crystal	space group	measured	functional	result
Ag2Ga2SSe3	C2	-	r²SCAN's bands fitted to HSE06's (with spin-orbit coupling)	band gap of the bands used, in HSE06 with spin-orbit coupling 1.56 eV
B1 potassium bromide	-	formation enthalpy = -394 kJ/mol (298 K)	r²SCAN+rVV10	formation energy -1.98 eV per atom